Computed values

Calculations on MoO2Br2* + SiH3* → MoO2Br* + SiH3Br* on tetragonal MoSi2(112) (Si termination) with rev-vdW-DF2 yield a Mo-Br distance in the transition state (breaking bond) of 2.79 Å, a Br-Si distance in the transition state (forming bond) of 2.68 Å, a magnitude of the transition state's imaginary frequency (rigid slab) of 149 cm-1, a net Bader charge on the adsorbate in the transition state of -1.67 e and a zero-point correction to the forward barrier of 0.00 eV.
With rev-vdW-DF2, we obtain for the reaction MoBr4* → MoBr3* + Br* on Mo(110) precovered with 8.0 N per nm² (1.12 nm² cell) (remark: the saddle has no imaginary mode on a rigid slab; the layer rearranges into a higher form than its reference, and a lower one may exist) a Mo-Br distance in the transition state (breaking bond) of 3.57 Å, a net Bader charge on the adsorbate in the transition state of -0.41 e and a zero-point correction to the forward barrier of -0.01 eV.